{"compound": "Mg₅Ag₂Ga", "space_group": "Pbam", "method": "r2SCAN", "remark": "metallic, and in good metals electrons carry most of the heat", "Pugh's ductility index (B/G)": 2.32, "longitudinal acoustic velocity [km s⁻¹]": 4.45, "transverse acoustic velocity [km s⁻¹]": 2.33, "mean sound velocity vm [km s⁻¹]": 2.60, "Debye temperature TD [K]": 290, "theoretical minimum κL [W/(m K)]": 0.71}
{"compound": "TmRhGe", "space_group": "Pnma", "method": "r2SCAN", "elastic stiffness C44 [GPa]": 77.1, "elastic stiffness C55 [GPa]": 62.5, "elastic stiffness C66 [GPa]": 70.3}
{"compound": "LiCaCoH₆", "space_group": "F-43m", "method": "r2SCAN", "density of states effective mass for electrons [m_e]": 1.5, "effective density of states in the conduction band at room temperature [cm^-3]": 4.6e+19, "energy separation between the two lowest conduction bands [eV]": 2.95, "effective mass of a hole (m*h) [m_e]": 28, "VB1–VB2 splitting [eV]": 0.00}
{"compound": "TiCu₄ZnAl₂", "space_group": "P4/mmm", "method": "r2SCAN", "PDOS(EF) of titanium 3d orbitals per eV per atom of Ti": 1.60, "PDOS(EF) of copper 3d orbitals per eV per atom of Cu": 0.10, "PDOS(EF) of zinc 3d orbitals per eV per atom of Zn": 0.009, "PDOS(EF) of aluminum 3p orbitals per eV per atom of Al": 0.26}
{"compound": "C₁₄H₂₆N₄", "space_group": "P-1", "method": "r2SCAN+rVV10", "Pugh's ductility index (B/G)": 2.20, "longitudinal acoustic velocity [km s⁻¹]": 3.87, "transverse acoustic velocity [km s⁻¹]": 2.06, "mean sound velocity vm [km s⁻¹]": 2.30, "Debye temperature TD [K]": 347, "theoretical minimum κL [W/(m K)]": 1.1}
{"compound": "K₆MnTe₄", "space_group": "P6₃mc", "method": "r2SCAN+rVV10 shifted to the HSE06 gap", "calculated absorption onset relative to the band gap [eV]": 0.12, "lowest photon energy with direct absorption coefficient α_dir ≥ 10 μm⁻¹ [eV]": 3.68, "coefficient of direct absorption for 589 nm light [per μm]": 0.00, "ideal PCE at 0.5 μm absorber thickness (direct transitions only) [%]": 9.7}
{"compound": "C₂₂H₄₂Cl₄N₄Pd", "space_group": "C2/m", "method": "r2SCAN+rVV10", "per-atom electron population of the occupied N(2p) states": 2.9, "mean energy of the filled nitrogen 2p states measured from the valence band edge [eV]": -6.39, "per-atom electron population of the occupied H(1s) states": 0.6, "mean energy of the filled hydrogen 1s states measured from the valence band edge [eV]": -5.35, "per-atom electron population of the occupied Pd(4d) states": 8.8, "mean energy of the filled palladium 4d states measured from the valence band edge [eV]": -1.32}
{"compound": "Ba₃Sr₂Pd₃", "space_group": "Cm", "method": "r2SCAN", "per-atom electron population of the occupied Ba(5p) states": 6.0, "Ba 5p-band center vs. EF (occupied states) [eV]": -14.13, "per-atom electron population of the occupied Pd(4d) states": 9.7, "Pd 4d-band center vs. EF (occupied states) [eV]": -2.73}
{"compound": "Ti₃TaRh₄", "space_group": "Pmma", "method": "r2SCAN", "bare conduction-electron plasma energy Ep [eV]": 4.07, "smallest principal Drude plasma energy ħω_p [eV]": 3.60, "energy of the lowest plasmon mode [eV]": 10.09, "plasmonic figure of merit −ε′/ε″ at 633 nm": 0.05, "solar-weighted absorptance of an optically thick sample [%]": 40, "T_vis of a 10 nm film [%]": 23}
{"compound": "C₁₅H₁₄FeO₄", "space_group": "Cc", "method": "r2SCAN+rVV10", "density of states effective mass for electrons [m_e]": 9.7, "effective density of states in the conduction band at room temperature [cm^-3]": 7.5e+20, "energy separation between the two lowest conduction bands [eV]": 0.00, "effective hole mass for density of states calculations [m_e]": 29, "NV (300 K) [cm^-3]": 3.8e+21, "VB1–VB2 splitting [eV]": 0.00}
{"compound": "ZnAl₂Se₂S₂", "space_group": "C2", "method": "r2SCAN", "VB1–VB2 splitting [eV]": 0.32}
{"compound": "LiPbRhF₆", "space_group": "P-31c", "method": "r2SCAN", "energy above the hull (EAH) [meV/atom]": 9, "cohesive energy Ec [eV/atom]": 4.06, "density [g/cm^3]": 5.64, "formation energy with SOC [eV/atom]": -2.343}
{"compound": "C₁₂H₁₃N₃O₄", "space_group": "Cc", "method": "r2SCAN+rVV10", "E_f [eV/atom]": -0.2}
{"compound": "HfZr₁₂Al₃", "space_group": "P4/mmm", "method": "r2SCAN", "hyperbolic bandwidth [eV]": 0.00, "avg. Im ε_inter for λ from 800 to 2500 nm": 56}
{"compound": "Ni₃Fe(PO₄)₄", "space_group": "Pm", "method": "r2SCAN+U", "Pugh's ductility index (B/G)": 1.15, "longitudinal acoustic velocity [km s⁻¹]": 5.95, "transverse acoustic velocity [km s⁻¹]": 3.77, "mean sound velocity vm [km s⁻¹]": 4.15, "Debye temperature TD [K]": 559, "theoretical minimum κL [W/(m K)]": 1.5}
{"compound": "K₂CePd₃S₆", "space_group": "Fmmm", "method": "r2SCAN+rVV10", "V/N [A^3/atom]": 24}
{"compound": "CaPdGa", "space_group": "P-62m", "method": "r2SCAN", "per-atom electron population of the occupied Pd(4d) states": 9.5, "Pd 4d-band center vs. EF (occupied states) [eV]": -3.31, "per-atom electron population of the occupied Ga(4s) states": 1.4, "Ga 4s-band center vs. EF (occupied states) [eV]": -6.11, "per-atom electron population of the occupied Ga(4p) states": 2.4, "Ga 4p-band center vs. EF (occupied states) [eV]": -2.54}
{"compound": "Mg₂PdBi", "space_group": "P4/mmm", "method": "r2SCAN", "optical reflectivity R at 450 nm [%]": 67, "optical reflectivity R at 550 nm [%]": 82, "optical reflectivity R at 633 nm [%]": 85, "optical reflectivity R at 650 nm [%]": 85}
{"compound": "BaAg2HfF8", "space_group": "P2/m", "method": "HSE06", "calculated minimum direct band gap [eV]": 4.34, "calculated Eg^SOC [eV]": 4.28, "calculated minimum direct band gap with spin-orbit coupling [eV]": 4.30}
{"compound": "C10H10N2NiS8", "space_group": "P21/c", "method": "r2SCAN+rVV10", "minimum H–C interatomic distance [Å]": 1.09, "minimum N–C interatomic distance [Å]": 1.37, "nearest-neighbour spacing d(C–C) [Å]": 1.39, "minimum C–S interatomic distance [Å]": 1.64, "minimum Ni–S interatomic distance [Å]": 2.14}
{"compound": "Hf₂MnRu", "space_group": "P4/mmm", "method": "r2SCAN", "magnitude of ms(Hf) with SOC [μ_B]": 0.30, "magnitude of ms(Mn) with SOC [μ_B]": 2.98, "net spin moment with SOC [μB per formula unit]": 1.83}
{"compound": "MgInGe", "space_group": "P-62m", "method": "r2SCAN", "calculated Eg [eV]": 0.0}
{"compound": "V₂CoNi₆", "space_group": "Fmmm", "method": "r2SCAN", "modulus of the cobalt nuclear quadrupole coupling e²Qq/h [MHz]": 14.7, "highest NQR transition frequency for Co [MHz]": 3.13}
{"compound": "Ca₂Ir₃Sn₅", "space_group": "Cmc2₁", "method": "r2SCAN", "per-atom electron population of the occupied Ir(5d) states": 8.3, "Ir 5d-band center vs. EF (occupied states) [eV]": -2.52, "per-atom electron population of the occupied Sn(5s) states": 1.5, "Sn 5s-band center vs. EF (occupied states) [eV]": -7.64, "per-atom electron population of the occupied Sn(5p) states": 2.8, "Sn 5p-band center vs. EF (occupied states) [eV]": -3.31}
{"compound": "AgUVO₆", "space_group": "P2₁/c", "method": "r2SCAN with spin–orbit coupling", "energy separation of the spin-split valence bands [meV]": 0.00, "spin-splitting parameter α of the valence band [eV Å]": 0.00, "spin-splitting energy ΔE (CB) [meV]": 0.00, "k-linear conduction-band spin-splitting coefficient [eV Å]": 0.00}
{"compound": "tantalum trisulfide", "space_group": "P2₁/m", "method": "HSE06", "calculated Eg [eV]": 0.0, "experimental value": "TaS3 (orthorhombic, C2221): band gap = 0.11 eV (charge-density-wave (Peierls) gap 2Δ, below the Peierls transition, magnetic susceptibility vs temperature)"}
{"compound": "Li₃Sc₃USe₈", "space_group": "R-3m", "method": "r2SCAN", "energy above the hull (EAH) [meV/atom]": 29, "cohesive energy Ec [eV/atom]": 4.58, "density [g/cm^3]": 4.97, "formation energy with SOC [eV/atom]": -1.748}
{"compound": "Sc₄ON", "space_group": "Imma", "method": "r2SCAN", "elastic stiffness C44 [GPa]": 90.9, "elastic stiffness C55 [GPa]": 90.2, "elastic stiffness C66 [GPa]": 34.0}
{"compound": "Na₃Ag(CO₃)₂", "space_group": "C2/m", "method": "r2SCAN", "average volume of sodium atoms by Bader partitioning [Å3]": 8.4, "average volume of silver atoms by Bader partitioning [Å3]": 18.2, "average volume of carbon atoms by Bader partitioning [Å3]": 3.3, "average volume of oxygen atoms by Bader partitioning [Å3]": 15.1}
{"compound": "KNaCe₂Br₈", "space_group": "P2/m", "method": "r2SCAN+U", "modulus of the sodium nuclear quadrupole coupling e²Qq/h [MHz]": 1.88, "highest NQR transition frequency for Na [MHz]": 0.950}
{"compound": "fergusonite LuNbO4", "space_group": "C2/c", "method": "r2SCAN", "VB1–VB2 splitting [eV]": 0.10}
{"compound": "Sc₂Pt₉Zn", "space_group": "P4/mmm", "method": "r2SCAN", "bare conduction-electron plasma energy Ep [eV]": 4.64, "smallest principal Drude plasma energy ħω_p [eV]": 3.89, "energy of the lowest plasmon mode [eV]": 20.94, "solar-weighted absorptance of an optically thick sample [%]": 39, "T_vis of a 10 nm film [%]": 12, "hyperbolic bandwidth [eV]": 0.00}